Simulation summary

* gaseous ZrF4(PH3): PBE0-D3(BJ) shortest Zr-F bond in the coordination sphere of the central atom 1.898 Å, largest Zr-F separation between central Zr and a ligand F 1.908 Å, Zr-L bond length (L bound through P) 2.994 Å, IAO net atomic charge on the central zirconium atom 1.88 e, net atomic charge of the central zirconium atom by Bader partitioning 2.76 e
* gaseous ZrF4(OH2)⁻, doublet, in loosely held pieces, anion of: aquatetrafluorozirconium: ωB97X-D3(BJ) shortest Zr–F distance 1.976 Å, Zr–O distance 3.914 Å
* gaseous ZrF4(C2H4): PBE0-D3(BJ) shortest Zr-F bond in the coordination sphere of the central atom 1.891 Å, largest Zr-F separation between central Zr and a ligand F 1.903 Å, shortest Zr-C bond in the coordination sphere of the central atom 3.041 Å, largest Zr-C separation between central Zr and a ligand C 3.044 Å, IAO net atomic charge on the central zirconium atom 1.94 e, net atomic charge of the central zirconium atom by Bader partitioning 2.77 e
* gaseous ZrF4(PMe3)⁻, doublet, anion of: tetrafluoro(trimethylphosphine)zirconium: ωB97X-D3(BJ) (remark: the ion is at best metastable) shortest center-to-ligand Zr-F distance 1.997 Å, longest Zr(center)–F(ligand) distance 2.048 Å, Zr–P distance 2.736 Å, smallest F–Zr–F bond angle 94 °, widest F–Zr–F angle 161 °, minimum F-Zr-P angle 73 °